Computed values

HSE06 run on zinc blende SiGe, defect pair of interstitial hydrogen and interstitial oxygen (H_i–O_i), ordered alloy, total magnetic moment 1 μB for q = 0 and 0 μB for q = -1 (remark: one charge is never the lowest (negative U); the carrier changes its orbital on the way; from an extrapolated curve; such barriers missed their lab check, and real ones can be far lower) finished: classical hole capture barrier at charge -1 from the configuration coordinate diagram = 0.01 eV
DD-r2SCAN run on wurtzite gallium mononitride in #186, defect pair of iron replacing gallium and the gallium vacancy (Fe_Ga–V_Ga), spin state with total moment 6 μB for defect charge -2 and 5 μB for defect charge -3, metastable form of the defect at charge -3 (remark: the spin is unsure; such barriers missed their lab check, and real ones can be far lower) finished: ΔEb for electron capture, q = -2 (classical, from potential energy curves along the configuration coordinate) = 0.09 eV, Marcus barrier for electron capture in charge state -2 = 0.12 eV, Marcus activation energy for hole capture by the defect in charge state -3 = 1.35 eV
r²SCAN run on 4H-carborundum, interstitial ruthenium (Ru_i), total spin moment of 1 μB in the -1 charge state and 0 μB in the -2 charge state (remark: the carrier changes its orbital on the way; such barriers missed their lab check, and real ones can be far lower) finished: ΔEb for electron capture, q = -1 (classical, from potential energy curves along the configuration coordinate) = 0.00 eV, Marcus barrier for electron capture in charge state -1 = 0.00 eV, Marcus activation energy for hole capture by the defect in charge state -2 = 1.20 eV
HSE06 run on tetragonal strontium titanium trioxide, rhenium replacing titanium (Re_Ti), total spin moment of 1 μB in the +2 charge state and 2 μB in the +1 charge state (remark: the carrier changes its orbital on the way; depends on the cell's size; may include a distortion of the host itself; from an extrapolated curve; such barriers missed their lab check, and real ones can be far lower) finished: ΔEb for electron capture, q = +2 (classical, from potential energy curves along the configuration coordinate) = 0.00 eV, classical hole capture barrier at charge +1 from the configuration coordinate diagram = 0.52 eV
HSE06 run on hafnium zirconate (HfZrO4) in #7, defect pair of silicon replacing hafnium and the oxygen vacancy (Si_Hf–V_O), 2Hf+1Zr-coordinated O site (mean 2.11 Å), net spin polarization 0 μB in the +2 charge state and 1 μB in the +1 charge state (remark: one charge is never the lowest (negative U); the host also self-traps holes; such barriers missed their lab check, and real ones can be far lower) finished: classical hole capture barrier at charge +1 from the configuration coordinate diagram = 2.41 eV, Marcus activation energy for hole capture by the defect in charge state +1 = 1.87 eV
r²SCAN run on beta-trisilicon tetranitride, defect pair of aluminum replacing silicon and a silicon antisite on the nitrogen site (Al_Si–Si_N), nitrogen site having 3 silicon neighbours, mean distance 1.73 Å, excess of spin-up over spin-down worth 0 μB at charge +2 and 1 μB at charge +1 (remark: it has rearranged away from the named sites; one charge is never the lowest (negative U); from an extrapolated curve; such barriers missed their lab check, and real ones can be far lower) finished: ΔEb for electron capture, q = +2 (classical, from potential energy curves along the configuration coordinate) = 2.48 eV
r²SCAN run on rutile tin(IV) oxide in #136, gold replacing tin (Au_Sn), total spin moment of 1 μB in the 0 charge state and 2 μB in the -1 charge state (remark: the spin is unsure; one charge would lose its carrier to a band; such barriers missed their lab check, and real ones can be far lower) finished: ΔEb for electron capture, q = 0 (classical, from potential energy curves along the configuration coordinate) = 0.26 eV
HSE06 run on monoclinic zirconium(IV) oxide, gallium replacing zirconium (Ga_Zr), spin state with total moment 2 μB for defect charge +1 and 1 μB for defect charge 0, metastable form of the defect at charge 0 (remark: the same atoms are lower as another defect; the carrier changes its orbital on the way; the host also self-traps holes; from an extrapolated curve; such barriers missed their lab check, and real ones can be far lower) finished: classical hole capture barrier at charge 0 from the configuration coordinate diagram = 0.10 eV, Marcus activation energy for hole capture by the defect in charge state 0 = 0.09 eV